First-principles data

crystal & method & remark & rate per path of exchange with a surface atom (25 °C) [s⁻¹] & rate per path of exchange with a surface atom (100 °C) [s⁻¹] & rate per path of exchange with a surface atom (250 °C) [s⁻¹] & rate per path of exchange with a surface atom (400 °C) [s⁻¹] \\
\hline
single aluminum adatom on aluminum (111) with molybdenum on a quarter of the top-layer lattice sites & transition-state theory on r2SCAN+rVV10 with PBEsol's prefactor & not checked against measurements; the slab's magnetism may be an artefact; the added element's arrangement is assumed; the prefactor is assumed, and may be tenfold off & 2.9e+08 & 1.9e+09 & 1.6e+10 & 5.3e+10 \\